[BEEF-vdW] Ga2O3 in R3m, No. 160, biaxially strained by -0.5% in the (0001) plane: strain energy per atom = 0.841 meV per atom, half-trace of the in-plane stress tensor (compression negative) = -2.210 GPa
[DFT (PBEsol)] ZnO in F-43m, No. 216, ε_[001] = +4.5%, uniaxial: strain energy per atom = 4.225 meV per atom, uniaxial stress σ (positive in tension) = 2.927 GPa
[PET-OMat-S (machine-learned potential)] CaFe2Si2 in I4/mmm, +1% uniaxial strain along [100]: strain energy per atom = 0.673 meV per atom, uniaxial stress σ (positive in tension) = 1.448 GPa
[r2SCAN+D3(BJ)] InSbTe3 in R3m, +3% shear strain between [1-100] and [0001]: strain energy per atom = 0.465 meV per atom, σ_shear = 0.149 GPa
[OFR2] HP-Bi2O3 in P31c, No. 159, biaxially strained by +1.6% in the (10-10) plane: strain energy per atom = 2.065 meV per atom, half-trace of the in-plane stress tensor (compression negative) = 1.490 GPa
[CHGNet 0.3.0 (machine-learned potential)] Sn2CuNiCo in P3m1, No. 156, biaxially strained by -2% in the (11-20) plane: strain energy per atom = 4.730 meV per atom, half-trace of the in-plane stress tensor (compression negative) = -2.478 GPa
[PET-OMAD-S+D3(BJ) (machine-learned potential)] tetragonal H4NBr, ε_[100] = +0.75%, uniaxial: strain energy per atom = 0.053 meV per atom, uniaxial stress σ (positive in tension) = 0.199 GPa
[MACE-MPA-0 (machine-learned potential)] zinc-blende MgSe, biaxially strained by +2.4% in the (111) plane: strain energy per atom = 8.715 meV per atom, half-trace of the in-plane stress tensor (compression negative) = 2.086 GPa
[hybrid DFT (HSE06)] GaSnCsF6 in P1, No. 1, uniaxial ε_[001] = -3.6%, ε⊥ = 0: strain energy per atom = 1.512 meV per atom, uniaxial stress σ (positive in tension) = -0.709 GPa
[PET-OMat-S (machine-learned potential)] CsCl-type MnNi, ε_[001] = +3%, uniaxial: strain energy per atom = 1.320 meV per atom, uniaxial stress σ (positive in tension) = 1.023 GPa
[DFT (PBEsol)] ordered Ga0.75Al0.25As0.5Sb0.5 in P3m1, No. 156, biaxially strained by -3% in the (11-20) plane: strain energy per atom = 17.37 meV per atom, half-trace of the in-plane stress tensor (compression negative) = -3.695 GPa
[DFT (r2SCAN)] double perovskite TaAlSr2O6, ε_[001] = -1.2%, uniaxial: strain energy per atom = 1.447 meV per atom, uniaxial stress σ (positive in tension) = -3.335 GPa
[PET-OMat-S (machine-learned potential)] SnSi3 in P-6m2, +0.5% uniaxial strain along [0001]: strain energy per atom = 0.228 meV per atom, uniaxial stress σ (positive in tension) = 0.639 GPa
[DFT-LDA] ordered KLiSe0.5Te0.5 in P4mm, No. 99, ε_[110] = -1.2%, uniaxial: strain energy per atom = 0.529 meV per atom, uniaxial stress σ (positive in tension) = -0.574 GPa
[DFT (r2SCAN)] InLaF6 in Fm-3m, No. 225, biaxially strained by +1% in the (001) plane: strain energy per atom = 2.657 meV per atom, half-trace of the in-plane stress tensor (compression negative) = 1.934 GPa
[DFT (r2SCAN)] Ag4S3O3 in P1, -2% biaxial strain in the (100) plane: strain energy per atom = 3.154 meV per atom, half-trace of the in-plane stress tensor (compression negative) = -1.451 GPa